Relaxed structures from a DFT study of the reaction Si-CH3 + CH3OH → Si-OCH3 + CH4 of one molecule with one Si-CH3 bond in hydrogenated amorphous silicon carbide (SiC:H) with 42% H (modelled as Si40C44H60)

They can include metastable forms, forms that only their symmetry keeps from distorting, and reference structures, such as a clean host or a free molecule. Many lattices were held, and may come from another functional. Learned potentials proposed many of the starting structures, and made any amorphous part.

A cell of the film after the reaction, with the volatile product taken out (44 C, 60 H, 1 O and 40 Si atoms), relaxed in r2SCAN+rVV10:
145
Lattice="11.3069 0.6532 0.2007 0.643 11.8084 0.0345 0.1989 0.0314 11.1319" pbc="T T T"
Si 8.995 5.262 0.198
C 4.065 2.83 0.272
H 3.121 10.393 0.319
H 11.186 6.174 0.373
C 10.388 12.181 0.397
H 3.676 1.832 0.484
H 1.69 6.109 0.524
C 7.236 2.269 0.626
Si 9.155 2.147 0.653
Si 1.527 8.525 0.72
Si 5.739 5.433 0.801
H 5.445 6.898 0.8
C 10.923 9.279 0.9
Si 6.623 0.576 1.078
C 10.39 6.095 1.123
H 1.616 4.357 1.229
C 7.498 5.128 1.469
H 5.619 10.276 1.501
H 5.284 0.71 1.674
Si 4.019 4.03 1.692
C 8.254 8.247 1.699
Si 10.141 10.939 1.847
H 10.777 5.446 1.915
Si 10.139 7.828 1.881
H 3.047 1.014 2.073
Si 7.561 3.351 2.143
C 2.241 4.472 2.118
C 9.36 2.821 2.382
C 2.221 8.511 2.447
C 8.294 11.415 2.377
H 10.144 3.574 2.474
H 2.12 5.474 2.528
Si 7.62 6.652 2.53
H 2.864 7.641 2.633
H 5.102 9.057 2.611
H 2.827 9.409 2.62
C 5.694 9.972 2.555
H 1.882 3.754 2.864
Si 7.567 9.731 2.855
C 3.49 1.06 3.072
H 0.512 6.217 3.118
H 9.463 2.096 3.191
Si 4.663 2.568 3.323
H 5.392 5.88 3.333
C 6.584 2.494 3.447
H 8.733 6.43 3.501
H 5.462 7.627 3.481
C 6.058 6.721 3.572
C 11.069 7.617 3.62
Si 0.801 8.547 3.642
C 10.981 10.684 3.6
Si 4.913 11.265 3.708
H 2.655 1.252 3.769
H 11.591 11.573 3.845
Si 7.171 0.741 3.903
H 8.093 4.898 4.408
H 3.886 10.53 4.508
H 3.398 5.525 4.601
H 0.984 4.346 4.813
C 8.119 9.643 4.752
C 6.238 11.906 4.826
H 9.372 1.309 5.013
H 1.379 8.684 5.009
C 4.54 3.114 5.111
Si 6.454 3.343 5.107
Si 9.719 10.682 5.059
C 8.539 0.621 5.197
C 7.504 4.854 5.341
Si 6.649 6.51 5.318
H 1.446 2.784 5.442
Si 10.46 7.179 5.45
Si 3.307 4.406 5.59
C 1.503 3.861 5.652
Si 8.349 8.028 5.685
Si 5.019 1.464 5.922
Si 6.795 10.496 5.89
H 9.522 3.344 5.976
H 5.717 9.49 6.134
H 11.544 7.892 6.172
H 5.531 6.599 6.292
C 6.635 2.138 6.485
Si 8.859 4.53 6.6
C 10.283 10.331 6.845
H 0.808 11.738 6.839
O 3.928 0.746 6.906
H 3.663 5.024 6.89
C 10.219 5.818 6.911
H 11.007 9.514 6.86
Si 7.861 0.846 6.953
H 1.913 1.001 7.157
H 11.156 2.515 7.162
Si 0.468 4.181 7.212
H 2.706 8.003 7.305
C 7.501 11.15 7.534
C 2.85 1.344 7.601
H 2.893 2.44 7.555
C 8.41 8.146 7.558
H 5.512 4.268 7.657
Si 6.481 3.171 7.916
Si 11.109 11.664 7.86
C 11.143 3.177 8.031
H 7.434 7.921 8.001
Si 8.812 9.859 7.98
H 11.552 8.429 8.075
C 8.113 4.018 8.234
H 6.574 6.269 8.183
H 3.272 10.603 8.3
Si 9.713 7.015 8.4
C 2.817 7.912 8.398
C 9.07 1.008 8.534
H 0.57 2.106 8.533
H 2.535 4.316 8.58
H 3.876 7.676 8.584
H 2.874 1.03 8.651
C 1.567 4.829 8.654
H 4.683 2.186 8.902
Si 9.499 2.926 8.909
C 11.272 7.901 9.001
C 5.744 1.981 9.103
Si 2.444 9.651 9.075
Si 6.53 11.923 9.052
Si 7.348 5.479 9.166
Si 1.677 6.632 9.176
H 5.19 11.297 9.175
C 11.945 10.799 9.265
H 1.074 4.386 9.54
H 5.075 4.889 9.738
C 9.2 9.78 9.821
C 8.682 6.537 9.981
H 0.941 0.783 10.149
Si 10.93 9.377 10.077
Si 9.242 11.647 10.159
C 6.036 4.732 10.253
H 6.781 8.548 10.546
Si 0.987 11.263 10.51
H 3.678 3.258 10.558
C 7.425 11.577 10.637
Si 6.004 2.876 10.683
C 9.859 3.572 10.664
H 10.955 3.684 10.729
Si 8.235 8.335 10.814
H 7.243 10.521 10.838
C 2.192 6.933 10.975
H 3.297 6.921 10.983
C 2.413 10.065 10.952

A cell of the film after the gas was taken out (44 C, 60 H and 40 Si atoms), relaxed in r2SCAN+rVV10:
144
Lattice="11.3069 0.6532 0.2007 0.643 11.8084 0.0345 0.1989 0.0314 11.1319" pbc="T T T"
Si 8.937 5.458 0.302
C 3.992 3.045 0.356
H 3.054 10.582 0.436
C 9.683 0.569 0.473
H 11.124 6.377 0.486
H 3.598 2.049 0.569
H 1.618 6.301 0.646
C 7.173 2.471 0.729
Si 9.095 2.346 0.755
Si 1.457 8.716 0.839
Si 5.683 5.638 0.895
H 5.4 7.105 0.889
C 10.855 9.474 1.013
Si 6.563 0.78 1.191
C 10.325 6.294 1.234
H 1.544 4.562 1.36
C 7.439 5.327 1.571
H 5.54 10.463 1.607
H 5.216 0.914 1.768
Si 3.958 4.244 1.773
C 8.184 8.448 1.807
H 10.713 5.646 2.026
Si 10.07 8.026 1.993
Si 10.072 11.138 1.96
H 3 1.248 2.158
Si 7.504 3.551 2.245
C 2.186 4.673 2.237
C 9.302 3.019 2.483
C 8.225 11.618 2.493
H 10.089 3.769 2.574
Si 7.556 6.849 2.634
C 2.15 8.707 2.566
H 2.065 5.669 2.663
H 5.028 9.265 2.744
H 2.761 9.603 2.731
C 5.622 10.178 2.666
H 2.79 7.835 2.759
H 1.847 3.944 2.982
Si 7.496 9.934 2.963
C 3.436 1.291 3.16
H 0.449 6.42 3.228
H 9.402 2.294 3.292
Si 4.616 2.801 3.407
H 5.329 6.071 3.439
C 6.53 2.694 3.548
H 8.671 6.632 3.603
H 5.399 7.818 3.589
C 5.995 6.912 3.677
C 11.002 7.817 3.731
C 10.908 10.885 3.713
H 2.593 1.493 3.845
Si 0.73 8.749 3.758
Si 4.84 11.489 3.8
Si 7.09 0.945 4.019
H 11.519 11.775 3.958
H 8.06 5.098 4.512
H 3.792 10.763 4.587
H 3.284 5.793 4.735
H 0.927 4.447 4.916
C 8.04 9.849 4.865
C 6.141 12.127 4.947
H 9.286 1.52 5.122
H 1.307 8.889 5.125
C 4.501 3.395 5.167
Si 6.398 3.552 5.204
Si 9.645 10.888 5.172
C 8.459 0.825 5.311
C 7.465 5.05 5.44
Si 6.595 6.698 5.421
H 1.465 2.948 5.634
Si 10.395 7.377 5.56
Si 3.25 4.646 5.695
C 1.469 4.037 5.78
Si 8.282 8.229 5.793
Si 4.88 1.725 6.025
Si 6.715 10.711 5.997
H 9.473 3.538 6.079
H 5.631 9.709 6.249
H 2.608 0.918 6.275
H 11.474 8.097 6.284
H 5.476 6.774 6.396
C 6.536 2.343 6.592
Si 8.809 4.722 6.704
H 0.129 0.119 6.932
C 3.383 1.201 7.001
H 3.614 5.244 7.002
C 10.168 6.011 7.019
H 10.931 9.708 6.964
C 10.216 10.533 6.952
Si 7.776 1.053 7.061
H 11.099 2.715 7.238
Si 0.418 4.369 7.322
H 2.652 8.19 7.429
H 3.533 0.334 7.644
H 2.978 2.018 7.607
C 7.428 11.35 7.645
C 8.351 8.343 7.666
H 5.451 4.474 7.783
Si 6.415 3.372 8.027
Si 11.053 11.86 7.968
C 11.1 3.356 8.123
H 7.377 8.116 8.112
Si 8.747 10.058 8.087
H 11.501 8.622 8.189
C 8.06 4.205 8.337
H 6.529 6.461 8.278
H 3.193 10.797 8.444
Si 9.657 7.21 8.505
C 2.758 8.101 8.522
C 9.007 1.201 8.639
H 0.549 2.266 8.592
H 2.481 4.495 8.678
H 3.817 7.868 8.716
C 1.514 5.011 8.769
H 4.612 2.355 9.001
Si 9.454 3.116 9.01
C 11.216 8.092 9.112
C 5.677 2.171 9.21
Si 2.372 9.833 9.204
Si 6.492 12.119 9.182
Si 7.297 5.672 9.265
Si 1.619 6.815 9.295
H 5.152 11.485 9.304
C 11.877 10.989 9.38
H 1.028 4.56 9.653
H 5.023 5.093 9.836
C 9.138 9.974 9.926
C 8.625 6.733 10.086
H 0.89 0.969 10.25
Si 10.866 9.568 10.189
Si 9.191 11.841 10.27
C 5.983 4.931 10.351
H 3.619 3.469 10.633
H 6.719 8.744 10.645
Si 0.925 11.456 10.621
Si 5.939 3.077 10.786
C 9.806 3.768 10.766
H 10.902 3.877 10.838
C 7.379 11.77 10.758
Si 8.171 8.531 10.918
H 7.193 10.716 10.961
C 2.124 7.122 11.096
H 3.229 7.109 11.111
C 2.344 10.254 11.074

A cell of the film with the gas or its products, at a minimum along the reaction's path (45 C, 64 H, 1 O and 40 Si atoms), relaxed in r2SCAN+rVV10:
150
Lattice="11.4474 0.0899 0.2457 0.0923 10.924 -0.1013 0.2457 -0.1011 11.2469" pbc="T T T"
Si 3.08 0.981 0.207
C 1.939 2.492 0.159
H 2.839 9.494 0.223
H 6.284 9.465 0.308
C 2.183 10.372 0.302
C 3.39 5.436 0.495
Si 5.167 5.907 0.945
C 8.593 8.107 0.921
Si 10.443 8.678 0.911
H 5.397 0.574 0.967
C 10.605 2.066 1.024
H 7.362 2.758 1.018
C 9.493 5.071 0.977
H 10.496 5.466 1.185
H 4.912 7.341 1.169
H 11.216 7.471 1.301
Si 9.549 0.563 1.481
C 4.488 0.943 1.459
H 2.917 5.426 1.49
Si 0.774 2.431 1.689
H 1.742 7.895 1.709
H 5.358 3.713 1.796
H 4.721 1.905 1.921
Si 1.227 10.264 1.898
H 9.03 4.875 1.958
H 7.068 10.028 2.1
C 10.785 10.108 2.079
H 4.256 0.235 2.265
H 7.251 1.096 2.333
C 5.587 4.66 2.313
H 0.748 3.727 2.423
H 6.673 4.634 2.477
C 1.986 8.641 2.476
H 3.075 8.767 2.468
H 5.416 8.171 2.609
Si 7.694 8.793 2.603
C 1.335 1.025 2.815
C 8.253 1.168 2.771
H 6.418 6.754 2.773
H 8.48 2.237 2.869
H 2.381 1.215 3.086
C 6.247 7.751 3.179
H 1.703 8.255 3.45
H 10.664 7.895 3.451
H 8.591 6.214 3.591
H 3.348 5.196 3.727
H 0.775 1.066 3.753
Si 10.428 9.321 3.773
H 4.33 2.109 3.98
H 7.859 3.579 4.019
Si 4.703 4.607 3.966
H 0.735 6.849 3.995
H 10.548 4.395 4.081
C 8.63 9.428 4.139
Si 8.268 0.466 4.525
H 10.545 1.558 4.522
O 2.771 10.016 4.519
H 5.19 9.915 4.586
C 4.537 2.882 4.729
C 8.722 6.306 4.678
H 3.376 9.282 4.725
Si 5.583 7.427 4.901
C 0.384 6.534 4.975
H 4.152 7.88 4.998
H 0.889 9.83 4.967
C 7.689 3.557 5.101
Si 10.412 5.461 5.127
C 9.828 1.406 5.335
C 5.583 5.63 5.261
H 1.904 2.579 5.355
Si 8.421 8.005 5.429
C 11.301 9.661 5.437
H 1.775 0.649 5.531
H 1.177 5.955 5.452
Si 6.142 2.577 5.641
Si 7.4 5.319 5.567
C 2.683 10.877 5.62
C 6.743 0.786 5.745
H 3.518 0.521 5.833
H 2.729 5.389 5.821
Si 5.909 10.041 5.883
Si 3.155 2.94 6.065
Si 9.203 3.047 6.086
C 6.678 8.267 6.138
H 8.209 10.011 6.22
Si 11.329 8.028 6.38
Si 10.32 0.051 6.561
C 3.086 4.707 6.594
H 2.469 10.344 6.555
C 10.252 4.588 6.785
Si 4.852 5.082 6.925
C 9.566 7.767 6.937
C 8.746 10.443 7.05
H 0.852 2.798 7.279
C 5.759 3.436 7.324
Si 7.551 0.96 7.449
C 7.621 5.708 7.446
H 1.671 6.929 7.442
H 4.28 9.008 7.354
C 4.873 9.926 7.419
H 2.491 4.837 7.497
H 4.188 10.745 7.608
C 8.483 2.563 7.658
C 0.945 7.72 7.665
C 3.369 2.027 7.766
Si 9.373 6.076 7.758
Si 6.611 7.316 7.84
H 2.84 1.077 7.857
H 1.54 8.622 7.868
H 4.052 7.123 8.033
Si 7.32 3.982 8.136
Si 11.452 3.953 8.106
H 0.412 0.684 8.194
C 4.95 6.506 8.163
Si 8.896 9.02 8.157
C 10.828 0.44 8.323
H 0.834 5.003 8.295
H 2.77 2.702 8.4
Si 5.086 2.253 8.618
Si 9.702 1.872 8.857
H 2.044 10.166 8.855
C 6.467 0.848 8.988
Si 5.934 9.99 8.951
C 7.307 8.642 9.097
H 4.893 6.105 9.183
H 2.69 4.299 9.497
C 9.924 6.352 9.605
Si 11.581 7.426 9.58
Si 10.205 10.125 9.597
C 10.851 3.068 9.731
H 10.418 5.396 9.852
H 3.9 0.772 10.09
H 1.11 6.498 10.096
H 5.02 9.708 10.085
Si 1.289 10.303 10.134
Si 7.975 1.2 10.223
H 6.62 6.394 10.195
C 5.046 3.14 10.289
Si 6.799 3.975 10.36
Si 0.568 1.765 10.492
C 11.416 9.057 10.485
Si 3.322 3.799 10.745
H 5.243 2.325 10.998
C 6.921 5.732 11.019
Si 7.864 9.113 10.962
C 8.951 10.702 10.981
C 7.973 2.788 11.236
H 3.166 6.175 11.213
Si 8.77 6.299 11.294
Si 9.826 3.302 11.381

A cell of the film with the gas or its products, at a minimum along the reaction's path (45 C, 64 H, 1 O and 40 Si atoms), relaxed in r2SCAN+rVV10:
150
Lattice="11.4474 0.0899 0.2457 0.0923 10.924 -0.1013 0.2457 -0.1011 11.2469" pbc="T T T"
C 1.932 2.516 0.129
Si 3.068 1.001 0.213
H 6.298 9.431 0.322
H 2.818 9.515 0.323
C 2.162 10.397 0.357
C 3.378 5.446 0.461
H 5.39 0.588 0.941
Si 5.151 5.91 0.936
C 8.629 8.116 0.928
Si 10.48 8.701 0.935
C 10.593 2.086 1.003
H 7.367 2.782 1.015
C 9.497 5.081 0.967
H 10.502 5.48 1.163
H 4.873 7.336 1.188
C 4.492 0.966 1.448
H 11.298 7.528 1.35
Si 9.545 0.584 1.483
H 2.895 5.428 1.452
Si 0.747 2.527 1.639
H 5.329 3.708 1.76
H 4.742 1.926 1.903
H 9.047 4.881 1.953
Si 1.209 10.389 1.955
H 1.964 8.08 2.142
H 7.072 10.021 2.099
C 10.792 10.147 2.106
H 4.276 0.262 2.26
H 7.245 1.102 2.33
H 0.701 3.86 2.3
C 5.573 4.645 2.287
H 6.661 4.607 2.436
H 5.462 8.121 2.578
Si 7.715 8.791 2.595
H 6.491 6.723 2.74
C 1.316 1.181 2.809
C 8.244 1.175 2.771
C 2.096 8.955 2.794
H 3.172 9.182 2.793
H 8.466 2.244 2.875
H 2.371 1.395 3.027
C 6.298 7.715 3.15
H 10.683 7.925 3.455
H 8.609 6.215 3.585
H 3.35 5.163 3.713
H 0.796 1.26 3.768
H 1.82 8.667 3.805
Si 10.419 9.344 3.787
Si 4.707 4.579 3.947
H 4.383 2.069 3.955
H 7.87 3.578 4.011
H 0.759 6.906 4.001
H 10.584 4.415 4.08
C 8.624 9.431 4.139
H 2.552 10.804 4.365
Si 8.258 0.465 4.525
H 10.543 1.53 4.531
H 5.117 9.892 4.614
C 4.558 2.848 4.705
C 8.735 6.305 4.673
H 4.175 7.81 4.833
Si 5.608 7.392 4.859
C 0.402 6.57 4.974
H 0.823 9.928 5.019
C 7.7 3.551 5.093
Si 10.435 5.481 5.124
C 5.591 5.602 5.238
C 9.818 1.404 5.34
H 1.955 2.375 5.373
Si 8.422 8.003 5.425
H 3.314 8.862 5.419
C 2.699 10.721 5.442
H 1.203 6.003 5.452
C 11.261 9.685 5.452
Si 6.155 2.567 5.631
Si 7.411 5.311 5.558
C 6.735 0.772 5.739
H 3.56 0.276 5.787
H 2.706 5.284 5.76
O 2.636 9.384 5.888
Si 5.894 10.025 5.886
H 1.817 0.347 6.057
Si 3.187 2.851 6.051
Si 9.209 3.051 6.081
C 6.668 8.251 6.118
H 8.191 10.001 6.236
Si 11.34 8.051 6.396
C 3.078 4.63 6.549
Si 10.286 0.056 6.575
C 10.26 4.596 6.778
Si 4.84 5.055 6.894
C 9.566 7.772 6.934
C 8.723 10.438 7.066
H 0.858 2.801 7.27
C 5.762 3.425 7.313
Si 7.541 0.96 7.449
H 2.477 4.771 7.446
C 7.621 5.706 7.435
H 4.361 8.96 7.402
C 4.9 9.906 7.444
H 1.64 6.916 7.458
H 4.15 10.672 7.608
C 8.483 2.564 7.651
C 0.923 7.711 7.695
H 2.901 1.005 7.839
C 3.404 1.968 7.757
Si 9.372 6.082 7.753
Si 6.599 7.304 7.827
H 1.538 8.601 7.872
H 4.036 7.102 7.999
Si 7.319 3.985 8.126
Si 11.46 3.958 8.096
C 4.932 6.482 8.132
H 0.407 0.671 8.192
Si 8.894 9.012 8.166
C 10.818 0.438 8.33
H 0.844 5.004 8.289
H 2.773 2.635 8.37
Si 5.1 2.243 8.616
Si 9.699 1.878 8.855
H 2.078 10.15 8.893
C 6.477 0.857 8.999
Si 5.949 10 8.967
C 7.304 8.631 9.1
H 4.87 6.083 9.152
H 2.703 4.301 9.445
C 9.911 6.356 9.606
Si 11.568 7.425 9.598
Si 10.205 10.124 9.604
C 10.85 3.078 9.716
H 10.406 5.4 9.847
H 3.88 0.76 10.097
H 1.082 6.491 10.127
H 5.041 9.728 10.11
Si 7.977 1.212 10.226
H 6.615 6.412 10.193
Si 1.299 10.299 10.154
C 5.045 3.147 10.276
Si 6.795 3.99 10.351
Si 0.563 1.768 10.473
C 11.42 9.065 10.5
Si 3.318 3.811 10.705
H 5.238 2.342 10.996
C 6.913 5.75 11.018
Si 7.879 9.108 10.966
C 8.949 10.71 10.985
C 7.969 2.806 11.229
H 3.162 6.191 11.182
Si 8.773 6.309 11.292
Si 9.82 3.317 11.361

A cell of the film with the gas or its products, at a minimum along the reaction's path (45 C, 64 H, 1 O and 40 Si atoms), relaxed in r2SCAN+rVV10:
150
Lattice="11.4474 0.0899 0.2457 0.0923 10.924 -0.1013 0.2457 -0.1011 11.2469" pbc="T T T"
H 2.983 6.307 0.026
Si 8.526 6.504 0.128
C 1.914 2.65 0.154
Si 9.54 3.508 0.175
Si 3.042 1.134 0.322
H 6.25 9.574 0.421
C 3.483 5.441 0.469
C 2.118 10.564 0.596
H 2.754 9.671 0.685
H 5.392 0.782 0.985
C 9.473 5.164 1.045
Si 5.21 5.952 0.993
C 8.592 8.22 1.024
C 10.564 2.202 1.072
H 7.346 2.864 1.082
Si 10.443 8.825 1.071
H 10.483 5.549 1.241
H 4.905 7.365 1.275
H 2.092 7.605 1.264
C 4.499 1.139 1.513
H 3.025 5.322 1.457
H 11.169 7.612 1.484
Si 9.511 0.702 1.593
Si 0.702 2.805 1.632
H 5.481 3.762 1.819
H 4.73 2.109 1.954
H 9.026 4.957 2.031
H 0.603 4.205 2.118
H 1.439 6.201 2.14
Si 1.102 10.769 2.124
C 1.899 7.184 2.249
H 4.323 0.434 2.33
H 7.075 10.108 2.25
C 10.772 10.29 2.25
C 5.662 4.707 2.353
H 7.218 1.203 2.473
H 6.747 4.725 2.525
H 5.48 8.189 2.663
Si 7.727 8.87 2.721
H 2.835 7.104 2.807
H 1.227 7.841 2.774
C 8.228 1.271 2.891
C 1.242 1.578 2.889
H 6.51 6.801 2.855
H 8.449 2.337 3.009
H 2.311 1.726 3.093
C 6.301 7.791 3.262
H 3.767 9.546 3.313
O 1.722 9.791 3.286
H 10.793 8.044 3.627
H 3.398 5.146 3.735
H 8.659 6.306 3.683
H 0.735 1.702 3.848
C 2.958 9.956 3.929
H 4.489 2.09 3.978
Si 4.764 4.609 3.995
Si 10.504 9.455 3.957
H 7.912 3.66 4.095
H 10.668 4.531 4.175
H 3.081 0.088 4.251
H 0.901 6.995 4.292
C 8.682 9.494 4.26
Si 8.284 0.525 4.634
H 5.225 9.948 4.628
H 10.575 1.556 4.662
C 4.615 2.867 4.737
C 8.772 6.378 4.774
H 2.937 9.404 4.873
Si 5.597 7.457 4.968
H 4.185 7.905 5.074
C 7.734 3.617 5.174
Si 10.472 5.568 5.242
C 0.434 6.646 5.206
C 5.612 5.649 5.302
H 0.914 10.056 5.292
H 2.026 2.212 5.444
C 9.837 1.456 5.461
Si 8.449 8.069 5.538
Si 7.433 5.377 5.639
Si 6.193 2.615 5.695
H 2.712 5.222 5.716
C 11.338 9.781 5.658
C 6.759 0.822 5.829
H 1.172 6.061 5.758
Si 5.905 10.078 5.938
Si 3.234 2.809 6.072
Si 9.226 3.112 6.176
C 6.692 8.308 6.213
H 8.216 10.056 6.348
C 3.077 4.602 6.536
Si 11.348 8.138 6.579
Si 10.299 0.129 6.726
C 10.262 4.658 6.877
Si 4.827 5.079 6.932
C 9.572 7.843 7.067
C 8.736 10.495 7.185
H 0.868 2.868 7.36
C 5.769 3.469 7.364
H 2.441 4.755 7.408
H 4.311 8.978 7.358
C 4.823 9.943 7.436
Si 7.546 1.009 7.534
C 7.629 5.767 7.521
H 1.693 7.055 7.631
H 4.058 10.7 7.553
C 8.479 2.618 7.734
C 3.436 1.958 7.785
H 2.913 1.004 7.863
Si 9.378 6.146 7.861
Si 6.587 7.351 7.904
C 0.966 7.842 7.861
H 4.02 7.131 8.056
H 1.554 8.747 8.063
Si 7.315 4.041 8.188
Si 11.466 4.028 8.182
C 4.915 6.507 8.18
H 0.404 0.73 8.331
Si 8.871 9.074 8.294
H 2.785 2.638 8.361
H 0.862 5.075 8.365
C 10.81 0.509 8.477
Si 5.113 2.269 8.653
Si 9.684 1.952 8.954
Si 5.876 10.044 8.998
C 6.455 0.885 9.057
H 2.138 10.209 9.13
H 4.854 6.105 9.2
C 7.255 8.7 9.189
H 2.758 4.38 9.421
C 9.932 6.446 9.71
Si 11.581 7.523 9.748
Si 10.19 10.197 9.732
C 10.833 3.166 9.79
H 10.428 5.492 9.963
H 4.954 9.777 10.132
H 3.819 0.811 10.203
H 6.618 6.484 10.25
Si 7.953 1.274 10.306
C 5.058 3.178 10.294
H 1.086 6.585 10.284
Si 1.297 10.389 10.345
Si 6.79 4.054 10.399
Si 0.545 1.856 10.546
C 11.415 9.165 10.648
Si 3.353 3.87 10.683
H 5.243 2.386 11.027
C 6.938 5.817 11.062
Si 7.83 9.211 11.072
C 8.927 10.798 11.094
C 7.945 2.876 11.294

A cell of the film after the reaction, with the volatile product taken out (44 C, 60 H, 1 O and 40 Si atoms), relaxed in r2SCAN+rVV10:
145
Lattice="11.4474 0.0899 0.2457 0.0923 10.924 -0.1013 0.2457 -0.1011 11.2469" pbc="T T T"
Si 8.531 6.535 0.146
Si 9.573 3.538 0.224
C 1.937 2.632 0.264
Si 3.073 1.115 0.352
H 6.281 9.564 0.431
C 3.398 5.563 0.544
H 2.792 9.609 0.536
C 2.163 10.512 0.534
H 5.389 0.664 1.049
Si 5.167 6.025 1.037
C 8.621 8.238 1.029
Si 10.47 8.824 1.05
C 10.591 2.212 1.127
H 7.358 2.892 1.109
C 9.491 5.202 1.073
H 10.496 5.598 1.276
H 4.887 7.446 1.314
H 2.895 5.569 1.525
H 11.289 7.66 1.481
Si 9.511 0.716 1.591
C 4.517 1.092 1.559
Si 0.749 2.658 1.772
H 5.365 3.824 1.853
H 4.806 2.063 1.963
H 9.033 5.006 2.056
Si 1.118 10.566 2.054
H 7.096 10.14 2.232
C 10.746 10.292 2.201
H 4.301 0.434 2.408
H 0.703 3.994 2.423
C 5.6 4.761 2.381
H 7.221 1.232 2.477
H 6.689 4.734 2.529
H 5.496 8.241 2.688
Si 7.745 8.911 2.727
H 3.618 9.339 2.846
C 8.232 1.307 2.89
H 6.513 6.845 2.881
O 1.54 9.237 2.939
C 1.305 1.304 2.952
H 8.453 2.376 2.994
H 2.371 1.466 3.161
C 6.314 7.839 3.284
H 2.912 7.849 3.519
C 2.807 8.936 3.469
H 10.686 8.049 3.585
H 8.645 6.347 3.697
H 3.376 5.264 3.801
H 0.795 1.387 3.915
Si 10.499 9.472 3.914
H 4.455 2.173 4.018
Si 4.737 4.689 4.041
H 7.903 3.705 4.118
H 0.77 7.081 4.115
H 10.62 4.546 4.192
C 8.684 9.559 4.264
H 2.907 9.348 4.48
Si 8.287 0.582 4.64
H 10.565 1.659 4.646
H 5.139 10.046 4.667
C 4.595 2.946 4.78
C 8.763 6.432 4.786
Si 5.619 7.521 5.001
C 0.432 6.708 5.083
C 7.729 3.674 5.199
Si 10.466 5.61 5.236
H 4.232 8.002 5.173
H 0.956 10.092 5.204
C 5.611 5.714 5.337
C 9.844 1.525 5.457
H 2.007 2.313 5.479
H 1.247 6.149 5.546
Si 8.458 8.133 5.539
C 11.372 9.834 5.598
Si 6.185 2.681 5.726
Si 7.432 5.433 5.66
C 6.759 0.888 5.843
H 2.696 5.312 5.815
Si 5.89 10.152 5.951
Si 3.221 2.887 6.12
Si 9.232 3.173 6.192
C 6.709 8.385 6.227
H 8.222 10.126 6.344
Si 11.374 8.178 6.519
C 3.081 4.674 6.611
Si 10.33 0.185 6.701
C 10.284 4.719 6.889
Si 4.838 5.148 6.975
C 9.601 7.9 7.05
C 8.76 10.561 7.172
H 0.87 2.914 7.384
C 5.774 3.534 7.406
H 4.319 9.048 7.39
Si 7.561 1.073 7.547
H 2.471 4.814 7.504
C 7.64 5.828 7.538
C 4.837 10.009 7.47
H 1.681 7.03 7.584
H 4.076 10.769 7.6
C 3.432 2.028 7.83
C 8.495 2.684 7.758
C 0.977 7.841 7.808
H 2.921 1.067 7.903
Si 9.393 6.204 7.86
Si 6.605 7.42 7.919
H 1.596 8.727 8.009
H 4.038 7.204 8.085
Si 7.326 4.104 8.223
Si 11.475 4.074 8.212
C 4.933 6.582 8.211
H 0.421 0.794 8.334
Si 8.897 9.135 8.277
H 2.777 2.696 8.415
H 0.867 5.116 8.405
C 10.833 0.561 8.464
Si 5.11 2.343 8.7
Si 9.705 1.998 8.97
Si 5.903 10.105 9.018
C 6.469 0.954 9.078
H 2.118 10.261 9.065
H 4.876 6.186 9.234
C 7.288 8.758 9.19
H 2.695 4.378 9.545
C 9.934 6.482 9.711
Si 11.591 7.553 9.712
Si 10.206 10.244 9.723
C 10.859 3.195 9.834
H 10.425 5.525 9.959
H 3.858 0.859 10.228
H 1.104 6.62 10.24
H 4.999 9.827 10.162
Si 7.968 1.322 10.32
H 6.617 6.528 10.283
Si 1.311 10.413 10.306
C 5.047 3.248 10.364
Si 6.795 4.105 10.445
Si 0.569 1.886 10.604
C 11.426 9.188 10.617
Si 3.326 3.915 10.808
H 5.247 2.44 11.08
C 6.919 5.868 11.109
Si 7.861 9.236 11.072
C 8.937 10.833 11.093
H 3.2 6.304 11.245
C 7.966 2.918 11.325
